Crystal  System  Method  Remark  Cl 2p3/2 core-level binding energy (CLBE, from the surface's pre-adsorption vacuum level, aligned to one measured peak) [eV]
hydroxylated m-ZrO₂(1̄11) slab with 4.5 bridge-bonded OH per nm² of surface  Cl atom (in ClF; bonded to F, and to 2 O of the surface) of reacted ClF3 (split into ClF (on O) and 2 × F (on Zr)), adsorbed at an areal density of 0.75/nm²  PBEsol ΔSCF on r2SCAN+rVV10 geometries  its lab check passed, but had no case like this; other products may be lower; less sure, as electrons probably drifted into a level that the hole pulls down  207.77
bare non-crystalline InGaZnO₄  Cl atom (bonded to Ga of the surface) of reacted SiCl4 (split into Cl3Si (on O and Zn) and Cl (on Ga)), adsorbed at an areal density of 0.86/nm²  PBEsol ΔSCF on r2SCAN+rVV10 geometries  its lab check passed, but had no case like this; one small patch, and a learned potential made the glass; other products may be lower  204.62